Compound	Case	Functional	Remark	Result
zinc-blende SiC (3C, F-43m) with 3.12% O substitution on the Si sublattice (1.5×10²¹ dopants/cm³)	periodic array of neutral dopants, at the undoped r2SCAN lattice, site symmetry mm2, no spin-orbit coupling	HSE06 on r2SCAN geometries	not checked against measurements	calculated undoped host band gap 2.223 eV
crystalline AlP (F-43m) containing 6.25 S_P impurities per hundred P sites (1.5×10²¹ cm⁻³)	periodic array of neutral dopants, at the undoped r2SCAN lattice, no spin-orbit coupling	LAK on r2SCAN geometries	not checked against measurements	calculated undoped host band gap 2.399 eV
silicon-doped Zn₂SnO₄ (P₄₁₂₂) with Si substituting on 3.12% of Zn sites (7.7×10²⁰ cm⁻³)	periodic array of neutral dopants, site beside 4 O, at the undoped r2SCAN lattice, site symmetry 2, no spin-orbit coupling	TASK on r2SCAN geometries	not checked against measurements	calculated undoped host band gap 2.894 eV
Te-doped BP (F-43m, 6.7×10²⁰ cm⁻³, 1.56% of P sites substituted)	periodic array of neutral dopants, at the undoped r2SCAN lattice, no spin-orbit coupling	LAK on r2SCAN geometries	not checked against measurements	calculated undoped host band gap 1.768 eV
MgZnO2 (Pmc21) with Ge on 12.5% of the Mg sites (2.6×10²¹ cm⁻³)	ordered alloy, periodic array of neutral dopants, at the undoped r2SCAN lattice, no spin-orbit coupling	HSE06 on r2SCAN geometries	not checked against measurements	calculated undoped host band gap 3.845 eV
AlN (P63mc) with Si on 6.25% of the Al sites (3.0×10²¹ cm⁻³)	periodic array of neutral dopants, at the undoped r2SCAN lattice, site symmetry 3m, no spin-orbit coupling	HSE06 on r2SCAN geometries	not checked against measurements	calculated undoped host band gap 5.584 eV
Pb-doped GaN (P63mc, 2.78% of Ga sites substituted, 1.2×10²¹ cm⁻³)	periodic array of neutral dopants, at the undoped r2SCAN lattice, no spin-orbit coupling	TASK on r2SCAN geometries	not checked against measurements	calculated undoped host band gap 2.987 eV; calculated E_LUMO − E_HOMO of the doped cell over the sampled k-points 0.225 eV
Sn-doped InP (F-43m, 3.1×10²⁰ cm⁻³, 1.56% of P sites substituted)	periodic array of neutral dopants, at the undoped r2SCAN+rVV10 lattice, no spin-orbit coupling	DFT (r2SCAN)	not checked against measurements	calculated undoped host band gap 1.076 eV
wz-CdSe (P6_3mc) with 1.39% I substitution on the Se sublattice, 2.4×10²⁰ cm⁻³	periodic array of neutral dopants, at the undoped r2SCAN+rVV10 lattice, no spin-orbit coupling	LAK on r2SCAN geometries	not checked against measurements	calculated undoped host band gap 1.469 eV
cubic BN (F-43m) doped with Si on 3.12% of the N sites (2.7×10²¹ cm⁻³)	periodic array of neutral dopants, at the undoped r2SCAN lattice, site symmetry 3m, no spin-orbit coupling	HSE06 on r2SCAN geometries	not checked against measurements	calculated undoped host band gap 5.785 eV
2H polytype of MoSe₂ (P63/mmc) with chlorine replacing 6.25% of the selenium (2.0×10²¹ dopant atoms per cm³)	bulk layered crystal, periodic array of neutral dopants, at the undoped r2SCAN+rVV10 lattice, site symmetry 3m, no spin-orbit coupling	HSE06 on r2SCAN+rVV10 geometries	not checked against measurements	calculated undoped host band gap 1.388 eV
tin-doped P6₃mc InN with 1.39% substitution on the indium sublattice (4.5×10²⁰ dopant atoms/cm³)	periodic array of neutral dopants, at the undoped r2SCAN lattice, no spin-orbit coupling	LAK on r2SCAN geometries	not checked against measurements	calculated undoped host band gap 0.345 eV
β-Ga₂O₃:P (C2/m) with [P] = 1.6×10²¹ cm⁻³ (4.17% of the Ga sites)	periodic array of neutral dopants, site beside 4 O, at the undoped r2SCAN lattice, site symmetry m, no spin-orbit coupling	HSE06 on r2SCAN geometries	not checked against measurements	calculated undoped host band gap 4.149 eV